Nb₃C [No. 59] by r²SCAN => volume per atom 15.3 A^3/atom
LuAgMg₄S₆ [No. 70], temperature: 300 by r²SCAN => r2SCAN-BTE phonon thermal conductivity at 300 K, maximised over all directions 1.72 W m⁻¹ K⁻¹, κL (avg., isotopically pure, 300 K, r2SCAN-BTE) 1.66 W m⁻¹ K⁻¹, four-phonon (4ph) share of scattering among the phonons responsible for heat transport at 300 K from the Peierls–Boltzmann equation in r2SCAN 17.0 %, phonon mean free path at 50% cumulative lattice thermal conductivity at 300 K (BTE, r2SCAN) 34.7 nm, phononic thermal conductivity κph parallel to the crystallographic a axis at 300 K from the BTE at the r2SCAN level 1.72 W m⁻¹ K⁻¹, lattice thermal conductivity along the b axis at 300 K (BTE, r2SCAN) 1.56 W m⁻¹ K⁻¹
Ga₅Al₃O₁₂ [No. 8] by HSE => calculated energy gap 4.86 eV
Bi2Ti2O7 [P31], (01-14) surface by r²SCAN => specific surface energy 0.70 J m⁻²
BaCu₂ [No. 191] by r²SCAN+rVV10 => compression modulus 46 GPa
Na₆LiSc₁₄As₇S₁₄ [No. 146], (3-1-27) face by r²SCAN+rVV10 => specific surface energy 0.70 J m⁻²
Fe₈O₉ [No. 2] by r²SCAN+U => compression modulus 157 GPa
AuGa [No. 62] by r²SCAN+rVV10, from the Fermi surface => mean plasma energy ħω_p 6.41 eV
NiSc₆N₄ [No. 139], (114) face, non-spin-polarized by r²SCAN => specific surface energy 1.53 J m⁻²
MnB4 [Pnnm] by r²SCAN => ratio of the second-largest to the largest principal plasma energy 0.91, α_sol (flat surface) 57 %, visible light transmittance of a film 10 nm thick 27 %, −ε1/ε2 at 350 nm 0.00, reflectance R at λ = 350 nm 44 %, reflectance contrast between polarisations at 350 nm 14 points
Fe₈Al₁₈Si₅ [No. 148] by r²SCAN => compression modulus 143 GPa
Zr₆ON₂ [No. 58] by r²SCAN => heat of formation -1.55 eV/atom
Te₅S [No. 5], (110) face by r²SCAN => specific surface energy 0.10 J m⁻²
BaRhSiH [No. 129], spin-orbit: if heavy by phonons alone in r²SCAN, at 300 K => phonon-limited electrical resistivity at 300 K (r2SCAN, including any spin-orbit correction) 57.54 μΩ cm, electron λ_mfp (300 K, r2SCAN, any SOC correction applied) 9.0 nm
iron(IV) fluoride [No. 15] by r²SCAN+U => heat of formation -2.08 eV/atom
HfNb [No. 74] by r²SCAN => calculated density 11.22 g cm⁻³, decomposition energy (negative if stable) 50 meV atom⁻¹, cohesive energy 6.35 eV/atom, Fermi-level density of states 1.36 per eV per atom
copper thiogallate [No. 33], (110) face by r²SCAN => specific surface energy 0.54 J m⁻²
Cs₄Hg₃ZnIn₂Al₂Te₁₂ [No. 5] by r²SCAN => volume per atom 39.7 A^3/atom
Nb₄As₃Se [No. 187], spin-orbit: if heavy by phonons alone in r²SCAN, at 300 K => phonon-limited electrical resistivity at 300 K (r2SCAN, including any spin-orbit correction) 20.35 μΩ cm, electron λ_mfp (300 K, r2SCAN, any SOC correction applied) 11.2 nm
NaTlSe [No. 216] by r²SCAN+rVV10 => heat of formation -0.69 eV/atom
BaTaNbSe4 [Pbcm], temperature: 300 by Boltzmann equation in PET-MAD, on a structure that the potential relaxed and DFT didn't => average κL at 300 K (MLIP, BTE) 3.00 W m⁻¹ K⁻¹, lattice thermal conductivity along the most conductive direction at 300 K from the Boltzmann transport equation with a machine-learned potential 3.95 W m⁻¹ K⁻¹, lattice thermal conductivity along the least conductive direction at 300 K (BTE, machine-learned potential) 1.98 W m⁻¹ K⁻¹, highest-to-lowest directional ratio of lattice thermal conductivity κl at 300 K obtained by solving the BTE with a machine learning potential (MLP) 2.00, directionally averaged lattice thermal conductivity κL of the isotopically pure crystal at 300 K from the phonon BTE with an ML potential 3.03 W m⁻¹ K⁻¹, MLIP-BTE average phonon linewidth normalized by frequency at 300 K 0.99 %
ZnIn2SnP4 [Pmn21] by r²SCAN+rVV10 => calculated density 4.67 g cm⁻³, decomposition energy (negative if stable) 12 meV atom⁻¹, cohesive energy 3.38 eV/atom
B2 LaIn by r²SCAN+rVV10 => compression modulus 54 GPa
FeSi3 [P21/m], (100) surface, no spin by r²SCAN => workfunction 4.81 eV
BiMgSe₂ [No. 166], (11-26) face by r²SCAN+rVV10 (remark: perhaps lowered by a distortion) => specific surface energy 0.13 J m⁻²
KGa5Te8 [P2], (001) surface by r²SCAN => specific surface energy 0.14 J m⁻²
tricopper germanide [No. 194] by fully quasi-harmonic phonons in HSE06 (with r²SCAN's k-mesh correction) => directionally averaged coefficient of linear thermal expansion at 300 K from HSE06 within the full quasiharmonic approximation 23.6 ×10⁻⁶ K⁻¹
Cr3Tc2C4 [R3m], spin-orbit: if heavy by r²SCAN => minimum over directions of the phonon-limited resistivity ρ at 300 K (r2SCAN, with SOC correction if any) 22.77 μΩ cm, resistivity along the most resistive direction divided by that along the least resistive (r²SCAN, any spin-orbit correction included) 1.09, phonon-limited resistivity at 77 K from the Ziman formula (r2SCAN, including any spin-orbit correction) 1.36 μΩ cm, phonon-limited (1/ρ)(dρ/dT) at T = 300 K 0.479 % per K, electron transport relaxation time τtr at 300 K (Drude model, r2SCAN, incl. any SOC correction) 13.9 fs, plasma energy ħω_p calculated with r2SCAN, including any SOC shift 3.88 eV
CsRb₄Li₄Mg₆H₇F₁₄ [No. 65] by r²SCAN+rVV10 => compression modulus 61 GPa
BeGa₂O₄ [No. 62], temperature: 300 by Boltzmann equation in PET-MAD, on a structure that the potential relaxed and DFT didn't => average κL at 300 K (MLIP, BTE) 10.57 W m⁻¹ K⁻¹, lattice thermal conductivity along the most conductive direction at 300 K from the Boltzmann transport equation with a machine-learned potential 13.93 W m⁻¹ K⁻¹, lattice thermal conductivity along the least conductive direction at 300 K (BTE, machine-learned potential) 6.98 W m⁻¹ K⁻¹, highest-to-lowest directional ratio of lattice thermal conductivity κl at 300 K obtained by solving the BTE with a machine learning potential (MLP) 2.00, directionally averaged lattice thermal conductivity κL of the isotopically pure crystal at 300 K from the phonon BTE with an ML potential 10.65 W m⁻¹ K⁻¹, MLIP-BTE average phonon linewidth normalized by frequency at 300 K 1.60 %
Ca₃PrGe₄ [No. 25] by MS2 (remark: 4f moments left out) => total magnetic moment per atom 0.00 Bohr magnetons per atom
SmY3O6 [Ia-3] by r²SCAN => shear modulus of elasticity 64 GPa, elastic modulus 168 GPa